Calculated properties

- KLuRuH6 (F-43m): HSE06 hybrid DFT computed minimum direct energy gap 3.820 eV
- Hf3ZrRh2 intermetallic (P4mm): HISS mean atomic volume 18.7 Å^3/atom